DFT results

SG4 run on Hf2TaAu (P4/mmm), (110) surface, 9.5 Å film finished: work function = 4.10 eV
r2SCAN run on Ba3Au3Ag2 (Cmcm), (110) face, slab thickness = 8.8 Å finished: work function = 2.39 eV
PBEsol run on WRuNi2 (I-4m2), (100) face, slab thickness = 5.5 Å finished: work function = 4.78 eV
HSE12 run on MgAg3Zn3 (P6_3/m), (10-10) face, slab thickness = 13.0 Å finished: work function = 4.49 eV
r2SCAN run on Sr2RhGa6 (P-3m1), (10-10) face, slab thickness = 10.4 Å finished: work function = 2.71 eV
PBEsol run on LaAs2 (P2_1/c), (010) face, slab thickness = 13.7 Å (remark: doubtful) finished: work function = 3.47 eV
LDA run on MnCoTe2 (P-4m2), sheet, 2 layers (remark: doubtful) finished: work function = 4.49 eV
LDA run on YScPd2 (P4/mmm), (110) face, slab thickness = 7.1 Å finished: work function = 3.63 eV
r2SCAN run on Ge3Se4 (C2/m), (010) face, slab thickness = 9.3 Å finished: work function = 5.06 eV
HSE06 run on Mg2Si (P4/nmm), (100) surface, 10.3 Å film (remark: doubtful) finished: work function = 3.85 eV
HSE06 run on CoTeS, B atom occupying a S lattice site (B_S) in a sheet, 1-in-12 replacement (remark: doubtful) finished: work function = 4.66 eV
r2SCAN run on ScZr2N3 (P-3m1), (10-10) face, slab thickness = 5.5 Å finished: work function = 3.98 eV
mBEEF run on BaSn2Ge2 (I4/mmm), (100) face, slab thickness = 9.8 Å finished: work function = 3.64 eV
PBEsol run on CrRu3 (P6_3/mmc), (0001) face, slab thickness = 6.3 Å finished: work function = 4.88 eV
r2SCAN run on BaGa4 (I4/mmm), (100) surface, 9.1 Å film finished: work function = 3.55 eV
r2SCAN+SOC run on Ti2MoAu (Fm-3m), (110) face, slab thickness = 11.1 Å finished: work function = 4.50 eV